Simulation summary

Calculations on an O atom (bonded to 2 In, 1 Ga and 1 Zn; 2.92 Å from the defect) at an O vacancy holding one H (charge -1; as H on metal; the missing O was bonded to 1 In, 1 Ga and 1 Zn; nearest metals Zn at 2.0 Å, In at 2.1 Å, Ga at 2.2 Å, Ga at 2.6 Å and Ga at 2.9 Å) in InGaZnO$_4$ in the amorphous state with r²SCAN (remark: not checked against measurements; a learned potential made the glass; it may ionize in a larger cell; metals trap two of the electrons, and in HSE06 such forms are almost never as stable as charge +1; without the cell's charged background, about 0.2 eV higher per unit of positive charge; with the core hole its sign may differ) yield an initial-state O 1s core-level binding energy shift relative to the O average in the defect-free film of 0.38 eV and an initial-state O 1s core-level binding energy shift relative to the same atom in the defect-free structure of 0.03 eV.